According to HSEsol, Ag3Bi2SbS6 in P-3m1 (at 3 GPa) has a computed band gap of 0.62 eV. At the DFT (PBE) level, Al<sub>5</sub>P<sub>3</sub>As<sub>2</sub> in #160 (remark: without LO-TO splitting) shows a highest phonon wavenumber at q = 0 (without LO–TO splitting) of 446 cm⁻¹.